bare (11-20) face of 4H-SiC, etch step Br2(g) → Br (on 1 C and 1 Si) + Br (on 1 Si) (Br2 breaking its Br-Br bond), simulation cell with a 1.07 nm² cross-section parallel to the surface by rev-vdW-DF2//r2SCAN+rVV10 (remark: not checked against measurements) -> activation barrier relative to the adsorbed state 0.00 eV, apparent activation barrier relative to the separated reactants -1.41 eV, energy barrier for the back reaction 0.57 eV
hydroxylated α-Al2O3(0001), with 15.3 bridging OH per nm², reaction O-H* + Ta(OEt)5 → O-Ta(OEt)4* + EtOH (first ligand exchange), 1.37 nm² cell by RPBE//r2SCAN+rVV10 (remark: r2SCAN+rVV10 missed its lab check on barriers; crowded by its periodic images) -> energy barrier relative to the adsorbed reactants 0.60 eV, transition state energy ETS referenced to the non-interacting reactants 1.19 eV, reverse activation energy relative to the adsorbed products 0.57 eV
α-cristobalite SiO2(101) with 4.9 single silanols per nm², reaction O-H* + Mg(EtCp)2 → O-Mg(EtCp)* + EtCpH (first ligand exchange), 1.63 nm² cell by rev-vdW-DF2//r2SCAN+rVV10 (remark: r2SCAN+rVV10 missed its lab check on barriers) -> energy barrier relative to the adsorbed reactants 0.20 eV, transition state energy ETS referenced to the non-interacting reactants -0.58 eV, reverse activation energy relative to the adsorbed products 0.77 eV
clean germanium (001) surface with a 2×1 reconstruction, reaction Si2H6(g) → Si2H5* + H* (dissociative adsorption; Si2H5 goes to the P atom and H to the Ge atom) at the two atoms of one dimer (bare Ge and bare P), cell cross-section 2.56 nm² parallel to the surface by r2SCAN+rVV10 (remark: this method missed its lab check on barriers) -> activation barrier relative to the adsorbed state 0.42 eV, relative energy of the transition state (zero = separated reactants) -0.10 eV, activation energy for the back reaction 1.40 eV, ΔE‡_overall, largest rise from any state to a subsequent one 0.42 eV
H/Ge(001)-(2×1), reaction GeCl2(g) + H* → GeHCl2* (insertion in a surface bond) at a surface Ge atom, cell cross-section 2.56 nm² parallel to the surface by RPBE//r2SCAN+rVV10 (remark: not checked against measurements) -> activation barrier relative to the adsorbed state 1.00 eV, relative energy of the transition state (zero = separated reactants) 1.21 eV, activation energy for the back reaction 1.52 eV, ΔE‡_overall, largest rise from any state to a subsequent one 1.21 eV
beta-ZrF4 (100), ligand transfer F* + SiCl4 → Cl* + SiFCl3, which hands Cl to a top Zr atom (originally bonded to 6 F; already with 1 Cl in place of as many F), simulation cell with a 1.54 nm² cross-section parallel to the surface by rev-vdW-DF2//r2SCAN+rVV10 (remark: r2SCAN+rVV10 missed its lab check on barriers) -> activation barrier relative to the adsorbed state 0.89 eV, apparent activation barrier relative to the separated reactants 0.54 eV, reverse activation energy from the adsorbed products 0.73 eV, overall barrier including desorption (largest rise from any state to a later one) 0.89 eV
β-Si3N4(10-10) with 4.5 NH2 and 4.5 NH per nm², etch step (*N)SiF3 + HF(g) + H2O(g) → *NH + H2O(g) + SiF4(g) (HF breaking the last Si-N back bond, with H2O as the proton's relay; once the site has reacted with 2 HF; the site also has a dative bond to *NH2), 1.32 nm² cell by rev-vdW-DF2//r2SCAN+rVV10 (remark: r2SCAN+rVV10 missed its lab check on barriers) -> activation barrier relative to the adsorbed reactants 1.05 eV, transition state energy ETS referenced to the free reactants -0.43 eV, reverse activation energy relative to the adsorbed products 1.37 eV, overall energy barrier (largest increase from any state to a subsequent one, including desorption) 1.43 eV
otherwise clean Si(001)-2×1, with its top layer of Ge, reaction SiHCl2* → SiCl2* + H* (decomposition of an adsorbed fragment; the group's H moves to a surface Ge atom that is two bonds from its site) at the two atoms of one dimer (Ge-SiHCl2 and Ge-H), 2.36 nm² cell by rev-vdW-DF2//r2SCAN+rVV10 (remark: r2SCAN+rVV10 missed its lab check on barriers; a bare dimer is flat rather than buckled in some state; a lower path may exist; a spin crossing wasn't calculated; its electronic state is in doubt; the reference surface relaxed to a lower form) -> Ea 1.36 eV, activation energy for the back reaction 0.42 eV
Al(111) surface, no adsorbates or surface termination groups, reaction W(CO)6 → W(CO)5* + CO* (dissociative adsorption), cell cross-section 1.10 nm² parallel to the surface by rev-vdW-DF2//r2SCAN+rVV10 (remark: r2SCAN+rVV10 missed its lab check on barriers) -> activation barrier relative to the adsorbed state 0.21 eV, relative energy of the transition state (zero = separated reactants) -0.13 eV, activation energy for the back reaction 0.05 eV, ΔE‡_overall, largest rise from any state to a subsequent one 0.21 eV
(110) surface of GaP, otherwise clean, reaction AsH2* → AsH* + H* (decomposition of an adsorbed fragment; the group's H moves to a surface P atom that is three or more bonds from its site, and its As atom bonds to a surface P atom that is three or more bonds from its site) at two bonded surface atoms (Ga-AsH2 and P-H), calculated in a cell of 1.25 square nanometers by RPBE//r2SCAN+rVV10 (remark: r2SCAN+rVV10 missed its lab check on barriers; the saddle may be that of another motion) -> Ea 1.47 eV, backward energy barrier 0.06 eV
hydroxylated m-HfO2(-111) slab carrying 2.3 terminal OH and 2.3 bridging OH groups per square nanometre, reaction O-H* + TiF4 → O-TiF3* + HF (first ligand exchange), calculated in a cell of 1.31 square nanometers by RPBE//r2SCAN+rVV10 (remark: r2SCAN+rVV10 missed its lab check on barriers) -> energy barrier relative to the adsorbed reactants 0.92 eV, transition state energy ETS referenced to the non-interacting reactants -0.20 eV, reverse activation energy relative to the adsorbed products 0.52 eV, overall energy barrier including desorption (largest rise from any state to a subsequent one) 0.92 eV
clean Si(001)-2×1 with rebonded SB steps, reaction C2H2(g) → C2H2* (addition to dangling bonds; one C atom bonds to each site) at two neighbouring rebonded atoms at a step's foot (bare Si and bare Si), 4.73 nm² cell by rev-vdW-DF2//r2SCAN+rVV10 (remark: r2SCAN+rVV10 missed its lab check on barriers; a barrierless path may exist; a higher saddle may lie on the way; a lower path may exist; a structure isn't fully relaxed; its electronic state is in doubt; the saddle may be that of another motion; the steps were kept buckled, though a level form with spins is lower in some methods; the surface has already gained unpaired spins) -> activation barrier relative to the adsorbed state 2.11 eV